- (010)-oriented ScAuSnS2Se surface in #63, 7.0 Å slab: HSE06 hybrid DFT E_vac − E_CBM 3.4 eV
- (100)-oriented LaY4P5 surface in #71, 8.0 Å slab: r2SCAN+SOC E_vac − E_CBM 3.6 eV
- (110)-oriented YTaIr2Sb2 surface in #31, 12.0 Å slab: DFT-LDA E_vac − E_CBM 3.6 eV
- (010)-oriented ScBi2S4Cl surface in #12, 5.9 Å slab: HSE06 hybrid DFT E_vac − E_CBM 4.4 eV
- AsP in #12, freestanding sheet, 2 monolayers: vdW-DF E_vac − E_CBM 4.1 eV
- (10-10)-oriented KRhSe2 surface in #164, 16.5 Å slab: optB88-vdW E_vac − E_CBM 2.5 eV
- GaAlSb2 in Pmn21, (100) surface, 4.3 Å film: rev-vdW-DF2 E_vac − E_CBM 4.0 eV
- CsHO in Pnma, (010) surface, 8.6 Å film: HISS E_vac − E_CBM 0.7 eV